beta-Ga2O3 in C2/m, Li on Ga's site next to Si on Ga's site, charge 0, at a 4-fold site of Ga, C1 symmetry by r2SCAN => average Si–O bond length over 2 bonds to the defect Si 1.631 Å, total spin moment m_spin 1 μ_B